Computed values

WC run on ScIrCoSi (No. 216) finished: DOS within ~0.2 eV of E_F = 0.324 states/eV per atom, average band velocity magnitude at E_F = 4.250 10⁵ m/s, spin polarisation of the electronic states near the Fermi level = 87.05 %, maximum spin magnetic moment on a single atom = 0.964 μ_B
HSE06 run on Sc3Co2Ag3 (P-62m) finished: DOS within ~0.2 eV of E_F = 0.540 states/eV per atom, G_Hill = 40.69 GPa, VRH Young's modulus = 107.2 GPa, c11 = 161.7 GPa, c12 = 84.06 GPa, c13 = 60.34 GPa